1. amorphous indium-zinc oxide (5:1 In:Zn), O atom (bonded to 4 In; 2.98 Å from the defect) at an O vacancy (charge 0; the missing O was bonded to 3 In; nearest metals In at 1.8 Å, In at 1.9 Å, In at 2.4 Å, Zn at 3.0 Å and In at 3.8 Å): r²SCAN (remark: not checked against measurements; a learned potential made the glass; with the core hole its sign may differ) O 1s binding energy shift without final-state effects, relative to the O average in the defect-free film 0.02 eV, ΔEB(O 1s, initial state) with respect to the same site in the defect-free cell 0.00 eV